DFT results

We ran r²SCAN-L on ZnRhIrSi (F-43m, no. 216) and found that its ΔHf is -0.47 eV per atom.